Calculated properties

1. gas-phase reaction Ni(iPr-dad)2 → Ni(CH3CH(CH3)NCHCHNCHCH3)(iPr-dad) + CH3, iPr-dad: 1,4-diisopropyl-1,4-diazabutadiene: ωB97M-V//PBE0-D3(BJ) (remark: not checked against measurements; spin-contaminated; a ground state's spin is unsure) 298 K enthalpy of reaction 220.7 kJ/mol
2. the reaction Al(acac)(CH3)* → Al(acac)* + CH3* on Rh(211), acac: acetylacetonate: harmonic transition-state theory on rev-vdW-DF2 (remark: this method missed its lab check on barriers) log10 kf(200 °C) in s⁻¹ 12.7, log10 kf(300 °C) in s⁻¹ 12.8, log10 kf(400 °C) in s⁻¹ 12.9, log10 of the reverse rate coefficient in s⁻¹ per surface site at 300 °C, for unit coverages of the reacting species 8.3
3. the gas-phase reaction Rh(hfac)(CO)2 → Rh(CO)2 + hfac, hfac: hexafluoroacetylacetonate: ωB97M-V//PBE0-D3(BJ) (remark: not checked against measurements) 298 K enthalpy of reaction 427.4 kJ/mol
4. single-layer SnS₂ stacked on polar single-layer Ga₂S₃ with the α-In₂Se₃ structure, 1×1 polar layer strained to the 1×1 SnS₂ lattice, with its polarization and tetrahedrally coordinated side toward the overlayer: optB86b-vdW (remark: not checked against measurements) theoretical band gap 0.35 eV